First-principles data

[r2SCAN+rVV10] La3Bi7 (space group Cmmm): density = 9.93 g/cc
[DFT-r2SCAN] Pd8AuSi2 (palladium gold silicide) (space group Immm): interband ε2 at 3 eV = 11, interband ε2 at 5 eV = 5.1
[DFT-r2SCAN] Li3Bi2ScS6 (lithium bismuth scandium sulfide) (space group C2/m): electron DOS effective mass = 0.77 m_0, effective conduction band density of states (300 K) = 1.7e+19 per cm³, energy distance from the lowest conduction band to the next = 0.50 eV, valence-band hole effective mass = 0.41 m_0, DOS effective mass m*_DOS (holes) = 0.56 m_0, Nv at 300 K = 1.1e+19 per cm³
[DFT-HSE06] K3TiF6 (potassium titanium fluoride) (space group P-1): largest sphere-integrated Ti moment magnitude = 0.71 μ_B
[DFT-r2SCAN] PSU (space group P4/nmm): site-resolved magnetic moment (U) = 2.24 μ_B, site-resolved magnetic moment (P) = -0.03 μ_B, site-resolved magnetic moment (S) = -0.04 μ_B [measured: ordered moment = 1.6 μB (ZrSiS type, for U)]
[r2SCAN+rVV10] AsLaSeZn (space group R-3m): electric field gradient Vzz at La = 6.02 ×10²¹ V/m², EFG asymmetry parameter η at the La site = 0.00, magnitude of e²qQ/h at the La site = 30.0 MHz, highest-frequency La NQR line = 6.42 MHz, electric field gradient Vzz at Zn = -0.97 ×10²¹ V/m², EFG asymmetry parameter η at the Zn site = 0.00
[r2SCAN+rVV10] C10H26Cl2N6NiO8 (space group P-1): nearest-neighbour H–O distance = 0.97 Å, nearest-neighbour N–H distance = 1.01 Å, nearest-neighbour H–C distance = 1.08 Å, nearest-neighbour C–O distance = 1.25 Å, nearest-neighbour N–C distance = 1.33 Å, nearest-neighbour Ni–O distance = 2.03 Å
[DFT-r2SCAN] MgNbPtCu (space group F-43m): interband ε2 at 0.5 eV = 25, interband ε2 at 0.75 eV = 32, interband ε2 at 1 eV = 39, interband ε2 at 1.25 eV = 62, interband ε2 at 1.5 eV = 49, interband ε2 at 2 eV = 23
[r2SCAN+rVV10] Cs2PtP2 (cesium platinum phosphide) (space group Cmcm): electron effective mass along a = 0.57 m_0, electron effective mass me* along the b direction = 0.89 m_0, electron effective mass me* along the c direction = 0.90 m_0
[DFT-r2SCAN] WNi4Pd (space group F-43m): magnetization = 0.13 T, spin polarization at the Fermi level = -3 %
[r2SCAN+U] K2SrPuF8 (potassium strontium plutonium fluoride) (space group I-4m2): site-resolved magnetic moment (Pu) = 3.60 μ_B
[DFT-r2SCAN] Na3Np2TiS6 (sodium neptunium titanium sulfide) (space group C2/m): site-resolved magnetic moment (Np) = 3.58 μ_B, site-resolved magnetic moment (Ti) = 0.94 μ_B
[DFT-r2SCAN] ScAlGe (scandium aluminum germanide) (space group Cmcm): C11 = 194 GPa, C12 = 68.4 GPa, C13 = 39.7 GPa, C22 = 147 GPa, C23 = 46.8 GPa, C33 = 223 GPa
[DFT-r2SCAN] LaY2Cu4Ge4 (lanthanum yttrium copper germanide) (space group Immm): volume-normalised absorption cross-section of a small spherical particle in water over 400–700 nm = 11 μm²/μm³, volume-normalised absorption cross-section of a small spherical particle in water over 700–1350 nm = 5.1 μm²/μm³
[r2SCAN shifted to the HSE06 gap] K2Zn2MnS4 (potassium zinc manganese sulfide) (space group C2/m): theoretical onset energy in excess of the band gap Eg = 0.93 eV, E_onset (direct absorption, α = 10/μm) = 4.44 eV, absorption coefficient at 589 nm from direct transitions = 0.00 per μm, theoretical maximum power conversion efficiency of a 0.5 μm thick solar cell from direct absorption = 1.2 %
[DFT-r2SCAN] La2ThRe2N6 (space group I4/mmm): lanthanum 5d occupation number per atom = 1.4, occupied La 5d band centre relative to EF = -3.36 eV, lanthanum 4f occupation number per atom = 0.2, occupied La 4f band centre relative to EF = -2.27 eV, thorium 6d occupation number per atom = 1.8, occupied Th 6d band centre relative to EF = -4.44 eV
[DFT-r2SCAN] ZrGa2Al (space group I-4m2): interband ε2 at 0.5 eV = 17, interband ε2 at 0.75 eV = 14, interband ε2 at 1 eV = 14, interband ε2 at 1.25 eV = 12, interband ε2 at 1.5 eV = 18, interband ε2 at 2 eV = 17
[DFT-HSE06] CaNiSc4O8 (calcium nickel scandium oxide) (space group R3m): theoretical smallest direct gap = 5.38 eV
[DFT-r2SCAN] MgNbVO6 (magnesium niobium vanadium oxide) (space group P4_2nm): average Bader charge of Mg = 1.77 e, average Bader charge of Nb = 2.89 e, average Bader charge of V = 2.42 e, average Bader charge of O = -1.18 e
[r2SCAN+rVV10] RbCuPu2Se4 (rubidium copper plutonium selenide) (space group Cmcm): electron effective mass = 6.30 m_0
[r2SCAN+rVV10] Al2Se5 (aluminum selenide) (space group C2/m): intralayer electron effective mass = 0.27 m_0, electron DOS effective mass = 0.71 m_0, effective conduction band density of states (300 K) = 1.5e+19 per cm³, energy distance from the lowest conduction band to the next = 0.64 eV, valence-band hole effective mass = 0.88 m_0, in-plane hole mass = 0.69 m_0
[r2SCAN+rVV10] ordered Cs0.5Rb0.5Br (space group P4/mmm): average QTAIM atomic volume of Cs = 39.5 Å3, average QTAIM atomic volume of Rb = 31.5 Å3, average QTAIM atomic volume of Br = 49.2 Å3
[r2SCAN+rVV10] O5Pu2Te2Ti2 (space group I4/mmm): magnetization = 0.59 T, spin polarization at the Fermi level = 91 %
[DFT-r2SCAN] Sr12Ag6Al intermetallic (space group Im-3): silver 4d occupation number per atom = 9.9, occupied Ag 4d band centre relative to EF = -5.07 eV, aluminum 3p occupation number per atom = 3.6, occupied Al 3p band centre relative to EF = -0.74 eV
[DFT-r2SCAN] ScCo4B4 (scandium cobalt boride) (space group P4_2/nmc): maximum ρλ over the transport axes = 89.8 ×10⁻¹⁶ Ω m²
[DFT-r2SCAN] BaSrAuZn (space group Amm2): CIE L* = 80, CIELAB a* (+ red, − green) = 2, b* (CIELAB color) = 11, CIELAB chroma = 11
[DFT-r2SCAN] ScPt2B (scandium platinum boride) (space group P6_222): N(EF) = 0.16 per eV per atom
[DFT-r2SCAN] Nb3In intermetallic (space group Pm-3n) (remark: elastically unstable): C11 = 237 GPa, C12 = 123 GPa, C44 = -7.2 GPa
[r2SCAN+rVV10 shifted to the HSE06 gap] MgAl2H8 (space group P-3m1): E_onset (direct absorption, α = 1/μm) = 6.19 eV, theoretical onset energy in excess of the band gap Eg = 0.44 eV, E_onset (direct absorption, α = 10/μm) = 6.49 eV, absorption coefficient at 589 nm from direct transitions = 0.00 per μm, theoretical maximum power conversion efficiency of a 0.5 μm thick solar cell from direct absorption = 0.0 %
[r2SCAN+rVV10] Y5Ir2Te2 (yttrium iridium telluride) (space group Cmce): average Bader charge of Y = 1.63 e, average Bader charge of Ir = -2.59 e, average Bader charge of Te = -1.48 e
[DFT-r2SCAN] NbFePt14 (space group P4/mmm): ΔEf = -0.3 eV atom⁻¹
[DFT-r2SCAN] YPt2In intermetallic (space group Amm2): partial DOS of Y 4d states at EF per eV and Y atom = 0.29, partial DOS of Pt 5d states at EF per eV and Pt atom = 0.15, partial DOS of In 5s states at EF per eV and In atom = 0.063, partial DOS of In 5p states at EF per eV and In atom = 0.26